First-principles data

| Formula | Case | Method | Remark | Adsorption energy ΔE_ads (exothermic negative) [eV] |
|---|---|---|---|---|
| MoH2(EtCp)2 adsorbed on Mo(110) precovered with 1.7 (EtCp) per nm² | 1.75 nm² cell | RPBE//rev-vdW-DF2 | the same calculation in rev-vdW-DF2 missed its lab check on clean surfaces; an adsorbate's ring lies on the surface, and has nearly left its metal | -0.44 |